formula & system & method & remark & energy of mixing from PtS2 and PtSe2 as such sheets [meV/atom] \\
\hline
Pt$_4$Se$_3$S$_5$ & two-dimensional structure & DFT-PBEsol & doubtful: the cell and its end members may not have kept one structure & 4.426 \\
PtSeS & two-dimensional structure & HSE03 & doubtful: it includes the strain energy of another functional's geometry & 4.746 \\